Calculated properties

B1 indium mononitride, (001) surface, 20.9 Å thick film
functional: WC
calculated band gap: 0.00 eV
observed: bulk InN (P63mc): band gap = 0.7 eV (300 K, direct)

PbMgSe2 (lead magnesium selenide) in R-3m, rhombohedral, (11-20) surface, 8.1 Å thick film
functional: HSE06@PBE
calculated band gap: 2.38 eV

Al5GaPSb5 in Pm, monoclinic
functional: vdW-DF-C09
calculated band gap: 0.45 eV

orthorhombic-I hafnium(IV) oxide, (001) surface, 15.1 Å thick film
functional: HSE06@PBE
calculated band gap: 5.08 eV
observed: HfO2 (phase not stated): band gap = 6.0 eV (gate dielectric)

B2PN, two-dimensional crystal
functional: GGA-PBE
calculated band gap: 1.73 eV

1T-Nb2CS2, two-dimensional crystal, layer count 3
functional: LDA
calculated band gap: 0.00 eV
observed: bulk Nb2CS2 (MXene): band gap = 0 eV (a metal, no gap)

Ca3Zn6As3BiP2 in P31m, trigonal
functional: optB88-vdW
calculated band gap: 0.35 eV

hafnium zirconate, (001)-oriented film, t_film ≈ 8 Å, surface ∥ parent {101}_tet, Se replacing the outermost O
functional: GGA-PBEsol
calculated band gap: 1.49 eV

YI, sheet
functional: HSE
calculated band gap: 0.00 eV

CuPt-ordered GaInSb2, (11-20) surface, 11.4 Å thick film
functional: GGA-PBE
calculated band gap: 0.45 eV
observed: bulk Ga0.5In0.5Sb (alloy, F-43m): band gap = 0.34 eV

Al8Te4Se3S, two-dimensional crystal
functional: HSE06@PBE
calculated band gap: 2.21 eV

TiMoSi2 (titanium molybdenum silicide) in P-6m2, hexagonal
functional: GGA-PBEsol
calculated band gap: 0.00 eV